{"formula": "rhombohedral Pd₃Pt₄Cu₄", "sg": "R-3m", "xc": "r²SCAN", "ΔEf [eV atom⁻¹]": -0.1}
{"formula": "WO3", "sg": "R3c", "experiment": "WO3 (P21/c): formation enthalpy = -843.4 kJ/mol", "xc": "r²SCAN", "ΔEf [eV atom⁻¹]": -2.3}
{"formula": "kravtsovite (PdAg₂S)", "xc": "r²SCAN", "ΔEf [eV atom⁻¹]": -0.2}
{"formula": "orthorhombic Fe₃O₂F₅", "sg": "C222₁", "xc": "r2SCAN+U", "ΔEf [eV atom⁻¹]": -2.3}
{"formula": "rhombohedral lutetium carbodiimide (Lu₂(CN₂)₃)", "sg": "R32", "xc": "GGA-PBE", "ΔEf [eV atom⁻¹]": -0.7}
{"formula": "cubic Ca₇Ir₃", "sg": "Im-3m", "xc": "r²SCAN", "ΔEf [eV atom⁻¹]": -0.3}
{"formula": "monoclinic K₄PtO₄", "sg": "C2/m", "xc": "r²SCAN", "ΔEf [eV atom⁻¹]": -1.3}
{"formula": "orthorhombic HfSnSe₂S", "sg": "Pmn2₁", "xc": "HSE06+D3", "ΔEf [eV atom⁻¹]": -1.2}
{"formula": "trigonal Au₄In₂AlSn₃", "sg": "P3m1", "xc": "r²SCAN", "ΔEf [eV atom⁻¹]": -0.2}
{"formula": "tetragonal Cu₂ZnCl₄", "sg": "I-4", "xc": "r2SCAN+rVV10", "ΔEf [eV atom⁻¹]": -0.9}
{"formula": "rhombohedral La₂Cu₉Al₈", "sg": "R-3m", "xc": "GGA-PBE", "ΔEf [eV atom⁻¹]": -0.4}
{"formula": "rhombohedral Li₆YAlO₆", "sg": "R3", "xc": "r²SCAN", "ΔEf [eV atom⁻¹]": -2.5}
{"formula": "ilmenite AgSbO3", "sg": "R-3", "xc": "optB86b-vdW", "ΔEf [eV atom⁻¹]": -1.1}
{"formula": "tetragonal Tm₂Pd₂Pb", "sg": "P4/mbm", "xc": "GGA-PBE", "ΔEf [eV atom⁻¹]": -0.8}
{"formula": "monoclinic SbBO₃", "sg": "Pc", "xc": "rev-vdW-DF2", "ΔEf [eV atom⁻¹]": -1.9}
{"formula": "MgVO2", "sg": "I41/amd", "xc": "r2SCAN+U", "ΔEf [eV atom⁻¹]": -2.6}
{"formula": "orthorhombic TmNi₂In₃", "sg": "Imm2", "xc": "r²SCAN", "ΔEf [eV atom⁻¹]": -0.3}
{"formula": "MoCl3", "sg": "P-31c", "experiment": "MoCl3 (phase not stated): formation enthalpy = -92.5 kcal/mol (298 K)", "xc": "r2SCAN+U+rVV10", "ΔEf [eV atom⁻¹]": -1.3}
{"formula": "LaMoO3", "sg": "Pnma", "xc": "r2SCAN+U", "ΔEf [eV atom⁻¹]": -3.0}
{"formula": "cubic NaCaAl₄", "sg": "F-43m", "xc": "r²SCAN", "ΔEf [eV atom⁻¹]": -0.2}
{"formula": "tetragonal PdPb₂", "sg": "I4/mcm", "xc": "r²SCAN", "ΔEf [eV atom⁻¹]": -0.2}
{"formula": "cubic DyRhPd₆", "sg": "Fm-3m", "xc": "r²SCAN", "ΔEf [eV atom⁻¹]": -0.4}
{"formula": "Np3Ni20B6", "sg": "Fm-3m", "xc": "r²SCAN", "ΔEf [eV atom⁻¹]": -0.3}
{"formula": "Mn2(SO3)(OH)2", "sg": "Pnma", "xc": "r2SCAN+U", "ΔEf [eV atom⁻¹]": -1.6}
{"formula": "triclinic (PCl₄)(Cl₂)(BrCl₂)", "sg": "P1", "xc": "r2SCAN+D4", "ΔEf [eV atom⁻¹]": -0.6}
{"formula": "V7Ru", "sg": "P4/mmm", "xc": "GGA-PBEsol", "ΔEf [eV atom⁻¹]": -0.1}
{"formula": "monoclinic thallium carbodiimide (Tl₂CN₂)", "sg": "C2/m", "xc": "r²SCAN", "ΔEf [eV atom⁻¹]": 0.1}
{"formula": "EuZnAlO4", "sg": "R3m", "xc": "r²SCAN", "ΔEf [eV atom⁻¹]": -2.7}
{"formula": "hexagonal PdNpTe", "sg": "P6₃/mmc", "xc": "GGA-PBE", "ΔEf [eV atom⁻¹]": -0.5}
{"formula": "NdPtAl2Si", "sg": "I4mm", "xc": "GGA-PBE", "ΔEf [eV atom⁻¹]": -0.9}
{"formula": "cubic K₂CaSn", "sg": "Fm-3m", "xc": "r2SCAN+rVV10", "ΔEf [eV atom⁻¹]": 0.0}
{"formula": "NbBeGe", "sg": "Pnma", "xc": "r²SCAN", "ΔEf [eV atom⁻¹]": -0.3}